DFT results

formula, space group, theory, remark, energy of formation [eV/atom], experimental value
HgS, P3121, DFT (PBEsol), doubtful, -0.06, "formation enthalpy = -58.2 kJ/mol, or -0.302 eV/atom (α (cinnabar), 298 K)"